Calculated properties

Mo(110)-(2×1)-O (θ = 1/2, 3-fold hollow sites), surface Mo atom (bonded to 2 O and 10 Mo, and to Cl of the adsorbate; 1.1 Å below the adsorbate-free surface's top heavy atom) beside reacted SiCl4 (split into Cl3Si (on O) and Cl (on Mo)), surface coverage 0.89 nm⁻² by r2SCAN ΔSCF on r2SCAN+rVV10 geometries (remark: its lab check passed, but had no case like this; other products may be lower) → Mo 3d5/2 XPS peak position on a Fermi-referenced binding-energy scale calibrated with one measured line 228.30 eV, Mo 3d5/2 binding energy shift relative to the substrate peak 0.41 eV, ΔBE_initial(Mo 3d5/2) vs. substrate peak 0.56 eV, final-state component of the Mo 3d5/2 CLS (referenced to the substrate line) -0.15 eV